Simulation summary

TmNiGe2 in Cmcm by r²SCAN => G-modulus 39.1 GPa, modulus of elasticity 105 GPa, Poisson's ratio σ 0.35, ρ_calc 9.07 g/cc, bulk modulus −V(∂P/∂V) 112 GPa, universal anisotropy factor A_U 0.90
Au5In4Ge in P1 by r²SCAN => G-modulus 15.1 GPa, modulus of elasticity 42.5 GPa, Poisson's ratio σ 0.41, ρ_calc 11.8 g/cc, bulk modulus −V(∂P/∂V) 71.8 GPa, universal anisotropy factor A_U 1.8
CaScRh in P4/nmm by r²SCAN => G-modulus 22.9 GPa, modulus of elasticity 60.5 GPa, Poisson's ratio σ 0.32, ρ_calc 4.40 g/cc, bulk modulus −V(∂P/∂V) 56.4 GPa, universal anisotropy factor A_U 0.59
Ca2MgAu3Al4 in P-4m2 by r²SCAN => G-modulus 23.9 GPa, modulus of elasticity 64.9 GPa, Poisson's ratio σ 0.36, ρ_calc 6.50 g/cc, bulk modulus −V(∂P/∂V) 76.6 GPa, universal anisotropy factor A_U 0.97
ScCu2Zn5 in Immm by r²SCAN => G-modulus 36.3 GPa, modulus of elasticity 96.3 GPa, Poisson's ratio σ 0.33, ρ_calc 7.10 g/cc, bulk modulus −V(∂P/∂V) 83.0 GPa, universal anisotropy factor A_U 6.1
MgZn2-type HoTc2 by r²SCAN => G-modulus 8.5 GPa, modulus of elasticity 25.0 GPa, Poisson's ratio σ 0.48, ρ_calc 11.1 g/cc, bulk modulus −V(∂P/∂V) 180 GPa, universal anisotropy factor A_U 9.9
Sc2ZrNiAu2Al3 in Amm2 by r²SCAN => G-modulus 49.1 GPa, modulus of elasticity 130 GPa, Poisson's ratio σ 0.33, ρ_calc 7.50 g/cc, bulk modulus −V(∂P/∂V) 125 GPa, universal anisotropy factor A_U 2.2
TaZn2Ga in P4/mmm by r²SCAN => G-modulus 90.4 GPa, modulus of elasticity 225 GPa, Poisson's ratio σ 0.25, ρ_calc 10.7 g/cc, bulk modulus −V(∂P/∂V) 148 GPa, universal anisotropy factor A_U 0.02
Fe3Co2Al3 in R3m by r²SCAN => G-modulus 84.4 GPa, modulus of elasticity 216 GPa, Poisson's ratio σ 0.28, ρ_calc 6.58 g/cc, bulk modulus −V(∂P/∂V) 164 GPa, universal anisotropy factor A_U 2.8
Y8AuSe4S3 in R-3m by r²SCAN => G-modulus 42.0 GPa, modulus of elasticity 107 GPa, Poisson's ratio σ 0.28, ρ_calc 5.89 g/cc, bulk modulus −V(∂P/∂V) 80.8 GPa, universal anisotropy factor A_U 1.6
Zr5Ru4Cu in P4/mmm by r²SCAN => G-modulus 76.2 GPa, modulus of elasticity 200 GPa, Poisson's ratio σ 0.31, ρ_calc 8.86 g/cc, bulk modulus −V(∂P/∂V) 174 GPa, universal anisotropy factor A_U 0.25
MgCu4Ag in F-43m by r²SCAN => G-modulus 46.5 GPa, modulus of elasticity 123 GPa, Poisson's ratio σ 0.33, ρ_calc 7.81 g/cc, bulk modulus −V(∂P/∂V) 119 GPa, universal anisotropy factor A_U 0.14
PdPt2Bi4 in C2/m by r2SCAN+rVV10 => G-modulus 26.8 GPa, modulus of elasticity 72.4 GPa, Poisson's ratio σ 0.35, ρ_calc 12.9 g/cc, bulk modulus −V(∂P/∂V) 79.7 GPa, universal anisotropy factor A_U 0.57
CaMg14VO16 in P4/mmm by r2SCAN+U => G-modulus 125 GPa, modulus of elasticity 299 GPa, Poisson's ratio σ 0.19, ρ_calc 3.68 g/cc, bulk modulus −V(∂P/∂V) 162 GPa, universal anisotropy factor A_U 0.07
Nb2RuB2 in P4/mbm by r²SCAN => G-modulus 169 GPa, modulus of elasticity 423 GPa, Poisson's ratio σ 0.25, ρ_calc 8.64 g/cc, bulk modulus −V(∂P/∂V) 283 GPa, universal anisotropy factor A_U 0.39
SrRhPdGe2 in P4/nmm by r²SCAN => G-modulus 45.3 GPa, modulus of elasticity 118 GPa, Poisson's ratio σ 0.31, ρ_calc 7.64 g/cc, bulk modulus −V(∂P/∂V) 102 GPa, universal anisotropy factor A_U 0.17
EuFe2P2 in I4/mmm by r²SCAN => G-modulus 48.4 GPa, modulus of elasticity 117 GPa, Poisson's ratio σ 0.21, ρ_calc 6.52 g/cc, bulk modulus −V(∂P/∂V) 64.1 GPa, universal anisotropy factor A_U 0.90
La4SnSbTe2 in P2/m by r2SCAN+rVV10 => G-modulus 31.1 GPa, modulus of elasticity 78.7 GPa, Poisson's ratio σ 0.26, ρ_calc 6.30 g/cc, bulk modulus −V(∂P/∂V) 55.8 GPa, universal anisotropy factor A_U 1.9
K6InTe4Cl in P63mc by r2SCAN+rVV10 => G-modulus 10.0 GPa, modulus of elasticity 24.9 GPa, Poisson's ratio σ 0.25, ρ_calc 3.39 g/cc, bulk modulus −V(∂P/∂V) 15.3 GPa, universal anisotropy factor A_U 0.50
CuTh2(PO4)3 in C2/c by r²SCAN => G-modulus 39.6 GPa, modulus of elasticity 107 GPa, Poisson's ratio σ 0.35, ρ_calc 5.40 g/cc, bulk modulus −V(∂P/∂V) 111 GPa, universal anisotropy factor A_U 1.1
Zr2Ta3W in R-3m by r²SCAN => G-modulus 44.8 GPa, modulus of elasticity 124 GPa, Poisson's ratio σ 0.38, ρ_calc 12.7 g/cc, bulk modulus −V(∂P/∂V) 169 GPa, universal anisotropy factor A_U 0.27
La2CoCuGe4 in Amm2 by r²SCAN => G-modulus 51.0 GPa, modulus of elasticity 129 GPa, Poisson's ratio σ 0.26, ρ_calc 7.28 g/cc, bulk modulus −V(∂P/∂V) 90.2 GPa, universal anisotropy factor A_U 0.23
Ag4ZrF10 in I4/m by r²SCAN => G-modulus 16.2 GPa, modulus of elasticity 45.7 GPa, Poisson's ratio σ 0.41, ρ_calc 5.88 g/cc, bulk modulus −V(∂P/∂V) 86.7 GPa, universal anisotropy factor A_U 2.0
FeSi-type RhSn by r²SCAN => G-modulus 62.6 GPa, modulus of elasticity 166 GPa, Poisson's ratio σ 0.33, ρ_calc 10.8 g/cc, bulk modulus −V(∂P/∂V) 160 GPa, universal anisotropy factor A_U 0.01